Calculated properties

r2SCAN+rVV10 gives a gain peak (mostly the antisymmetric deformation of CH3 bonded to Si) in the infrared difference spectrum (after less before, reacting groups only, field normal to the surface, 20 cm-1 line width) of the step O-H* + SiMe3Cl → O-SiMe2Cl* + CH4 on α-cristobalite SiO2(101) with 4.9 single silanols per nm² (1.6 nm² cell) (remark: such values missed their lab check in r2SCAN+rVV10; the product may have lower forms) a harmonic wavenumber of 1443 cm-1.
PBEsol at r2SCAN's lattice gives Mg on Si's site next to Mg on Si's site in 4H-SiC in P63mc (4H polytype, charge -1, C1 but nearly Cs symmetry, local vibrational mode: the highest of 3, mostly of atoms other than the defect's Mg, in a phonon gap) (remark: its lab check passed, but had no case like this; the ground state's spin is unsure) a harmonic wavenumber of 671 cm-1.